{"formula": "α-cristobalite SiO2(101) with single silanols (one OH per surface Si) at 4.9 per nm²", "case": "reaction O-Si(nPr)(OMe)2* + H → O-Si(nPr)(OMe)* + MeOH (ligand's removal by a hydrogen atom; following O-H* + Si(nPr)(OMe)3 → O-Si(nPr)(OMe)2* + MeOH; the grafted Si is bonded to one O of the surface), 1.63 nm² simulation cell", "xc": "r2SCAN+rVV10", "H-O distance at the transition state (a bond that the reaction forms) [Å]": 1.09, "Si-O distance at the transition state (a bond that the reaction breaks) [Å]": 1.86, "lower bound on the transition state's imaginary frequency [cm-1]": 287}
{"formula": "ferroelectric orthorhombic HfO2", "case": "nitrogen–hydrogen complex (N_O–H_i), charge 0, at a 3-fold site of O, C1 symmetry, atom: the defect's N, with 1 H, 3 Hf and 1 O as neighbours", "xc": "DFT (r2SCAN)", "on-site force constant (stiffest axis, with all other atoms held) [eV/Å²]": 44.4, "on-site force constant (middle axis, with all other atoms held) [eV/Å²]": 25.5, "on-site force constant (softest axis, with all other atoms held) [eV/Å²]": 14.0}
{"formula": "InGaZnO4 in the amorphous phase", "case": "In atom (with a share of the trapped electrons; neighbours O at 2.07, 2.19, 2.37, 2.37 and 2.46 Å; nearest metal Zn at 2.71 Å; 2.0 Å from the defect) at an O vacancy (charge 0; the missing O was bonded to 1 In and 3 Zn; nearest metals Zn at 1.7 Å, Zn at 1.9 Å, In at 2.0 Å, Zn at 2.5 Å and Ga at 3.5 Å)", "xc": "DFT (r2SCAN)", "remark": "a learned potential made the glass; it may ionize in a larger cell", "gain of s electrons in the atom's sphere (relative to the same atom without the defect)": 0.12}
{"formula": "the reaction cyclo[CCCHCH(O)CHCH]* → CCHCH(O)CHCHC* on Ru(10-15)", "xc": "rev-vdW-DF2", "C-C distance in the transition state (breaking bond) [Å]": 1.95, "magnitude of the transition state's imaginary frequency (rigid slab) [cm-1]": 363, "net Bader charge on the adsorbate in the transition state [e]": -1.53, "zero-point correction to the forward barrier [eV]": -0.09}